At the CCSD(T)//ωB97X-D3(BJ) level, the gas-phase dissociative ionization e⁻ + ZnCl(OMe) → Zn(OMe) + Cl⁺ + 2 e⁻ (remark: not checked against measurements) shows a 0 K thermochemical threshold energy of 17.44 eV.

At the DFT-r2SCAN level, an O atom (bonded to 2 In, 1 Ga and 1 Zn; 2.89 Å from the defect) at an O vacancy holding one H (charge -1; as H on metal; the missing O was bonded to 3 In and 1 Zn; nearest metals Zn at 1.9 Å, In at 2.2 Å, In at 2.2 Å, In at 2.8 Å and Zn at 3.5 Å) in amorphous indium gallium zinc oxide with an atomic ratio of In:Ga:Zn = 2:1:1 (remark: not checked against measurements; a learned potential made the glass; it may ionize in a larger cell; metals trap two of the electrons, and in HSE06 such forms are almost never as stable as charge +1; without the cell's charged background, about 0.2 eV higher per unit of positive charge; with the core hole its sign may differ) shows an O 1s XPS binding energy shift (initial-state approximation) referenced to the mean of all O sites in the defect-free film of -0.27 eV and an O 1s BE shift (initial state only, same atom, defective minus pristine) of -0.14 eV.

According to detailed balance with unit sticking on r2SCAN+rVV10//rev-vdW-DF2, NO adsorbed on the Si-terminated Mo₅Si₃(110) surface (remark: the same calculation in rev-vdW-DF2 missed its lab check on binding energies) has a log10 of the thermal desorption rate constant k_des in s⁻¹ at 200 °C of -12.9, a log10 of the thermal desorption rate constant k_des in s⁻¹ at 300 °C of -7.6 and a log10 of the thermal desorption rate constant k_des in s⁻¹ at 400 °C of -4.0.

At the HSE06 on r2SCAN geometries level, a Ga atom (bonded to 5 O; 3.12 Å from the defect) at interstitial H (charge -1; as H on metal; nearest metals Zn at 1.6 Å, Zn at 1.7 Å, Zn at 3.0 Å, Ga at 3.1 Å and Zn at 3.2 Å) in amorphous InGaZnO4 (remark: such values missed their lab check; a learned potential made the glass; usually not the lowest form at this charge) shows a ⁷¹Ga quadrupole coupling constant (C_Q) of -14.4 MHz.

At the optB88-vdW//rev-vdW-DF2 level, dissociation of adsorbed Al(CH₃)BrCl into adsorbed Al(CH₃)Cl and an adsorbed Br atom on Al-terminated γ-TiAl(110) (remark: this method puts whole depositions too far uphill) shows a reaction energy relative to isolated adsorbed species, without coadsorbate interactions of 0.13 eV.

According to PBEsol with a finer k-mesh on r2SCAN+rVV10 geometries, a wurtzite AlN(0001) thin-film capacitor with its top and bottom Pt(111) electrodes shorted together (12 cation planes in the film, lattice mismatch taken up by straining the fcc platinum, sharp-interface monodomain model) (remark: the same calculation in HSE06 missed its lab check; an electrode reconstructed) has a φBn at the interface where P points from the electrode into the film of 2.97 eV, an n-type Schottky barrier with polarisation pointing towards the interface of 2.93 eV, a hole barrier Φh at the interface with negative bound polarization charge of 1.25 eV and a Φp (P pointing toward the interface) of 1.29 eV.

According to DFT-r2SCAN, Zn substituting for Rh at the (111) coherent twin boundary in cubic rhodium (space group Fm3̄m) (remark: not checked against measurements) has a segregation energy at the site closest to the fault plane (negative = bound) of -0.079 eV.

According to PBEsol on r2SCAN geometries, nickel diffusion by exchange with a vacancy in tetragonal copper dialuminide (space group I4/mcm) (Al-site species + V_Al pair, chemical-potential range cut off by elemental precipitation or spontaneous vacancies, stability against other compounds not imposed) (remark: the same calculation in r2SCAN missed its lab check; diffusion in real samples may be far faster) has a diffusion activation energy at the equilibrium vacancy concentration under Cu-rich conditions of 1.98 eV and a diffusion activation energy at the equilibrium vacancy concentration under Al-rich conditions of 2.24 eV.

According to r2SCAN on r2SCAN+rVV10 geometries, a surface Si atom (bonded to 3 Si, and to Cl of the adsorbate; 0.3 Å below the adsorbate-free surface's top heavy atom) beside the adsorbed product of the step HfCl4 → HfCl3* + Cl* on bare Si(100) in the p(2×2) buckled-dimer reconstruction (surface coverage 0.85 nm⁻²) (remark: the product may have lower forms) has an atoms-in-molecules (AIM) charge on Si in the ground state of 0.68 e and a Bader atomic charge q(Si) in the core-hole final state, hole charge counted of -0.49 e.

According to r2SCAN on HSE06 geometries, the vacancy next to an interstitial hydrogen atom (Vac(C)–Hᵢ) in cubic carbon (space group Fd3̄m) (charge -1, spin 1, about C3v symmetry, nucleus: H with 1 C at 1.07 Å, part of the defect, 1.95 Å from the atom with the most spin) has a ¹H Fermi contact coupling of 2.47 MHz, a T(¹H) (A∥ = A_iso + 2T) of -0.72 MHz and a site spin magnetisation (Voronoi-cell integration) of 0.086 electrons.

At the r2SCAN+rVV10 level, Ag2 cluster on defective freestanding 1L-MoS₂, with 1 of every 16 top-face S atoms missing (adsorbed without reacting with the surface) (remark: this method missed its lab check; only one of the forms has an atom in the vacancy; a much lower form may have been missed; the flat form isn't level) shows an energy of the heaped or upright form less the flat-lying form of 1.25 eV.

At the ωB97M-V//r2SCAN+rVV10 level, AlMe3 adsorbed on AlN(10-10), with one OH on each top Al and one H on each top N (molecular adsorption, coverage 1.08 nm⁻²) (remark: not checked against measurements; counts from the monomer, though the vapour can be largely dimers; the surface is metastable, as it has a lower form) shows an adsorbate binding energy Eb (more negative = stronger binding) of -1.40 eV.